DFT results

## Ir1 Pt3 Rh4 (R-3m), under 3 GPa pressure
r2SCAN results
wavenumber of the lowest-lying optical phonon at the Brillouin zone centre (negative if imaginary): 104.4 1/cm

## Lu2PdAg (P4/mmm), +0.5% uniaxial strain along [110]
HSE06 results
wavenumber of the lowest-lying optical phonon at the Brillouin zone centre (negative if imaginary): 63.63 1/cm

## F6 Ga1 La1 (R-3)
AM05 results
remark: doubtful: the cell's symmetry or starting geometry may have kept it from a lower structure
wavenumber of the lowest-lying optical phonon at the Brillouin zone centre (negative if imaginary): -30.90 1/cm

## Ca1 Cu1 (Cmcm), with the lattice vectors of SrCu
HSE06 results
wavenumber of the lowest-lying optical phonon at the Brillouin zone centre (negative if imaginary): 91.05 1/cm

## K1 La2 Nb1 O6 (C2/m), +3% equibiaxial strain in (010), other strain components zero
PET-OMat-S (machine-learned potential) results
wavenumber of the lowest-lying optical phonon at the Brillouin zone centre (negative if imaginary): 74.38 1/cm

## MgB2GeN4 (I-42m)
PET-OMat-S (machine-learned potential) results
wavenumber of the lowest-lying optical phonon at the Brillouin zone centre (negative if imaginary): 296.5 1/cm

## Ba1 Hf1 N2 (P4/nmm)
HSE06 results
wavenumber of the lowest-lying optical phonon at the Brillouin zone centre (negative if imaginary): 68.90 1/cm

## In3 Rh2 (P-3m1), uniaxial strain ε = -2.4% along [0001]
r2SCAN results
wavenumber of the lowest-lying optical phonon at the Brillouin zone centre (negative if imaginary): 103.5 1/cm

## Ga1 Ti3 (P6_3/mmc), with the lattice vectors of Ti3Sn
MACE-MPA-0 (machine-learned potential) results
wavenumber of the lowest-lying optical phonon at the Brillouin zone centre (negative if imaginary): 98.05 1/cm

## Gd1 K1 Po2 (P6_3/mmc)
PBEsol results
wavenumber of the lowest-lying optical phonon at the Brillouin zone centre (negative if imaginary): 21.63 1/cm

## Ni3Pd (Pm-3m), on the lattice of Ni3Fe
MACE-MPA-0 (machine-learned potential) results
wavenumber of the lowest-lying optical phonon at the Brillouin zone centre (negative if imaginary): 182.7 1/cm

## AlB2 (P6/mmm), -0.5% uniaxial strain along [0001]
HISS results
wavenumber of the lowest-lying optical phonon at the Brillouin zone centre (negative if imaginary): 320.8 1/cm

## lithium borocarbide (LiBC) (P-6m2)
PBEsol results
wavenumber of the lowest-lying optical phonon at the Brillouin zone centre (negative if imaginary): 348.6 1/cm

## scandium oxide (Sc2O3) (C2/m), with the lattice vectors of Ga2O3
r2SCAN results
remark: doubtful: a control may not isolate what it is meant to, or may not be quite as described
wavenumber of the lowest-lying optical phonon at the Brillouin zone centre (negative if imaginary): 138.7 1/cm
average high-frequency dielectric constant: 4.472
lab value: unstrained Sc2O3 (Ia-3): electronic permittivity 4 (square of refractive index)

## Pb1 Si5 Sn2 (Cmm2)
LDA results
wavenumber of the lowest-lying optical phonon at the Brillouin zone centre (negative if imaginary): 50.46 1/cm

## Ga2 Pt1 Ru1 Ti2 (P-6m2)
SevenNet-l3i5 (machine-learned potential) results
wavenumber of the lowest-lying optical phonon at the Brillouin zone centre (negative if imaginary): -63.12 1/cm

## Ni1 O1 Zr3 (Cmcm), (010)-plane biaxial strain: +1.5%
HSE06 results
wavenumber of the lowest-lying optical phonon at the Brillouin zone centre (negative if imaginary): 88.23 1/cm

## 1T-SnSe2 (P-3m1), +2.25% uniaxial strain along [1-100]
rVV10 results
wavenumber of the lowest-lying optical phonon at the Brillouin zone centre (negative if imaginary): 117.5 1/cm

## Ge1 Hf1 (Cmcm)
HSE06 results
wavenumber of the lowest-lying optical phonon at the Brillouin zone centre (negative if imaginary): 81.94 1/cm

## TiCoIrSn (I-4m2)
SevenNet-0 (machine-learned potential) results
remark: doubtful: it relaxed to a cell whose proportions differ from the given one's by over 8%
wavenumber of the lowest-lying optical phonon at the Brillouin zone centre (negative if imaginary): 37.67 1/cm

## A15 V3Pt (Pm-3n)
r2SCAN results
wavenumber of the lowest-lying optical phonon at the Brillouin zone centre (negative if imaginary): 94.10 1/cm

## La2 Mg1 O6 Si1 (I4/m), (001)-plane biaxial strain: +2.4%
PBEsol results
wavenumber of the lowest-lying optical phonon at the Brillouin zone centre (negative if imaginary): -88.05 1/cm
average high-frequency dielectric constant: 4.744
zero-frequency electronic refractive index (directional average): 2.178
double refraction (n_e − n_o): 0.027

## ordered KCd0.5Zn0.5P (P-6m2)
PBEsol results
wavenumber of the lowest-lying optical phonon at the Brillouin zone centre (negative if imaginary): 53.93 1/cm

## L12 Ni3Fe (Pm-3m), -3% uniaxial strain along [110]
SevenNet-0 (machine-learned potential) results
wavenumber of the lowest-lying optical phonon at the Brillouin zone centre (negative if imaginary): 186.9 1/cm

## Al1 In2 Sc1 (P4/mmm)
HSE06 results
wavenumber of the lowest-lying optical phonon at the Brillouin zone centre (negative if imaginary): 90.40 1/cm

## HfTaNi4Si4 (Cmmm), at 15 GPa
PET-OMAD-S (machine-learned potential) results
wavenumber of the lowest-lying optical phonon at the Brillouin zone centre (negative if imaginary): 91.30 1/cm

## Ca1 Hf1 Na2 Te4 (P2/m)
PET-OMAD-S (machine-learned potential) results
wavenumber of the lowest-lying optical phonon at the Brillouin zone centre (negative if imaginary): 47.29 1/cm

## HfCo2Ga (Fm-3m)
HSE12 results
remark: doubtful
wavenumber of the lowest-lying optical phonon at the Brillouin zone centre (negative if imaginary): 163.5 1/cm

## HRhS2 (Pmn21), -1% biaxial strain in the (010) plane
HSE06+D3 results
wavenumber of the lowest-lying optical phonon at the Brillouin zone centre (negative if imaginary): 98.36 1/cm

## Sc4AsSb2Bi (P2/m), -1.2% biaxial strain in the (001) plane
PET-OMAD-S (machine-learned potential) results
wavenumber of the lowest-lying optical phonon at the Brillouin zone centre (negative if imaginary): 60.63 1/cm

## Be1 Cs1 P1 (P-6m2)
PET-MAD-S 1.6 (machine-learned potential) results
wavenumber of the lowest-lying optical phonon at the Brillouin zone centre (negative if imaginary): 96.74 1/cm

## Lu1 O6 Sb1 Sr2 (C2/m), with the lattice vectors of Sr2LuBiO6
r2SCAN results
wavenumber of the lowest-lying optical phonon at the Brillouin zone centre (negative if imaginary): 49.86 1/cm
average high-frequency dielectric constant: 3.779
zero-frequency electronic refractive index (directional average): 1.944